- La2Ir4GaGe3 (space group P-4m2): DFT-r2SCAN volume-normalized absorption cross section of a small nanosphere in water (400–700 nm) 16 μm²/μm³, volume-normalized absorption cross section of a small nanosphere in water (700–1350 nm) 5.5 μm²/μm³
- SrPdSi₃ (space group I4mm, No. 107): DFT-r2SCAN volume-normalized absorption cross section of a small nanosphere in water (400–700 nm) 15 μm²/μm³, volume-normalized absorption cross section of a small nanosphere in water (700–1350 nm) 5.9 μm²/μm³
- ScZrZn₆ (space group P6̄m2, No. 187): DFT-r2SCAN volume-normalized absorption cross section of a small nanosphere in water (400–700 nm) 18 μm²/μm³, volume-normalized absorption cross section of a small nanosphere in water (700–1350 nm) 5.2 μm²/μm³
- CaIr₂Zn₉ (space group I4₁/amd, No. 141): DFT-r2SCAN volume-normalized absorption cross section of a small nanosphere in water (400–700 nm) 16 μm²/μm³, volume-normalized absorption cross section of a small nanosphere in water (700–1350 nm) 4.3 μm²/μm³
- Ba₂Pd₃In₆ (space group P6̄2m, No. 189): DFT-r2SCAN volume-normalized absorption cross section of a small nanosphere in water (400–700 nm) 25 μm²/μm³, volume-normalized absorption cross section of a small nanosphere in water (700–1350 nm) 4.3 μm²/μm³
- La₃Mg₇Cu₄ (space group C2/m, No. 12): DFT-r2SCAN volume-normalized absorption cross section of a small nanosphere in water (400–700 nm) 26 μm²/μm³, volume-normalized absorption cross section of a small nanosphere in water (700–1350 nm) 4.2 μm²/μm³
- NdOsSi3 (space group I4mm): DFT-r2SCAN volume-normalized absorption cross section of a small nanosphere in water (400–700 nm) 12 μm²/μm³, volume-normalized absorption cross section of a small nanosphere in water (700–1350 nm) 4.1 μm²/μm³
- MgPd₄Ag (space group Cmmm, No. 65): DFT-r2SCAN volume-normalized absorption cross section of a small nanosphere in water (400–700 nm) 22 μm²/μm³, volume-normalized absorption cross section of a small nanosphere in water (700–1350 nm) 5.0 μm²/μm³